DFT results

| Formula | System | Method | Remark | Result |
|---|---|---|---|---|
| a-HfO2 with F coverage of 6.7 nm⁻² | surface Hf atom (bonded to 3 O and 3 F, and to O of the adsorbate; 2.5 Å below the adsorbate-free surface's top heavy atom) beside reacted acetic acid (split into C2H3O2 (on Hf) and H (on O)), adsorption density 0.84 nm⁻² | r2SCAN ΔSCF on r2SCAN+rVV10 geometries | its lab check passed, but had no case like this; one small patch, and a learned potential made the glass; the surface is metastable, as it has a lower form; other products may be lower; less sure for a transition metal in a compound | XPS chemical shift of Hf 4f7/2 from the substrate component 0.99 eV; initial-state term of ΔE_B(Hf 4f7/2) relative to the substrate line 0.74 eV; final-state component of the Hf 4f7/2 CLS (referenced to the substrate line) 0.25 eV |
| dried a-SiO2 slab with a free OH coverage of 1.4 nm⁻² and strained Si exposed at the surface | Hf atom (in C3H9HfO3; bonded to 3 O, and to 3 O of the surface) of reacted Hf(OMe)4 (split into C3H9HfO3 (on O and Si) and CH3O (on Si)), adsorption density 0.69 nm⁻² | PBEsol ΔSCF on r2SCAN+rVV10 geometries | not checked against measurements; one small patch, and a learned potential made the glass; the surface is metastable, as it has a lower form; other products may be lower; less sure for a transition metal in a compound | core-level Hf 4f7/2 binding-energy shift (relative to Hf bonded to 4 O in gaseous Hf(OMe)4) 0.25 eV |